DFT results

CH7N7O4 (space group Pc), +1.2% isotropic strain within the (001) plane | r²SCAN+D3(BJ) (remark: doubtful) | reciprocal of the direction-averaged inverse hole effective mass: 4.967 m_e
K1 La1 O6 Sn2 (space group P4/mmm) | BLYP | effective mass of electrons: 0.20 m_e
Li1 Lu1 Ni1 Pb1 (space group F-43m), +1% isotropic strain within the (001) plane | MACE-MPA-0+D3(BJ) (machine-learned potential) | atomic volume: 17 Å3/atom
Ca4H6BrCl (space group C2/m), -1.5% uniaxial strain along [010] | AM05 | calculated band-gap energy: 1.3 eV